Simulation summary

r2SCAN ΔSCF on r2SCAN+rVV10 geometries gives an N atom (bonded to 3 C; one of 2 alike) of intact adsorbed 1,3-dimethylimidazol-2-ylidene on amorphous SiO2 with 4.1 Si-CH3 groups/nm² (surface coverage 0.69 nm⁻²) (remark: not checked against measurements; one small patch, and a learned potential made the glass) a core-level N 1s binding-energy shift (relative to N bonded to 3 C in gaseous IMe) of 0.74 eV, an initial-state part of the N 1s shift (relative to N bonded to 3 C in gaseous IMe) of 1.71 eV and a final-state (screening) part of the N 1s shift (relative to N bonded to 3 C in gaseous IMe) of -0.97 eV.
r2SCAN ΔSCF on r2SCAN+rVV10 geometries predicts that an N atom (bonded to 2 C and Sn, and to Si of the surface) of intact adsorbed Sn(NMe2)4 on a-Si3N4 with 4.3 NH2/nm² and 4.3 NH/nm² (surface coverage 0.86 nm⁻²) (remark: not checked against measurements; one small patch, and a learned potential made the glass; the surface is metastable, as it has a lower form; partly dissociated, with a bond stretched by over 18%; a bond of the surface opens) has a N 1s core-level shift relative to N bonded to 2 C and Sn in gas-phase Sn(NMe2)4 of 0.23 eV, an initial-state component of the N 1s chemical shift with respect to N with one Sn and 2 C neighbours in tetrakis(dimethylamido)tin(IV) vapour of 1.35 eV and a final-state (screening) part of the N 1s shift (relative to N bonded to 2 C and Sn in gaseous Sn(NMe2)4) of -1.12 eV.